Formula  Case  Functional  Remark  Result
amorphous 1:2:1 indium-gallium-zinc oxide  O atom (bonded to 3 Ga; 2.43 Å from the defect) at interstitial H (charge +1; as a hydroxyl; nearest metals Ga at 2.5 Å, In at 2.7 Å, In at 3.0 Å, Zn at 3.0 Å and Ga at 3.1 Å)  r2SCAN  not checked against measurements; a learned potential made the glass; without the cell's charged background, about 0.2 eV higher per unit of positive charge; with the core hole its sign may differ  ΔEB(O 1s, initial state) with respect to the pristine-film O average 0.28 eV; change in the atom's initial-state O 1s binding energy on introducing the defect 0.19 eV
amorphous Ti48Si12N40  melt-quenched  PBEsol  a learned potential made the glass  typical distance from each Si atom to its closest Si neighbor 2.39 Å; typical Si→N NN distance 2.83 Å; typical Si→Ti NN distance 2.55 Å; typical distance from each N atom to its closest N neighbor 2.67 Å; typical N→Ti NN distance 1.97 Å; typical distance from each Ti atom to its closest Ti neighbor 2.76 Å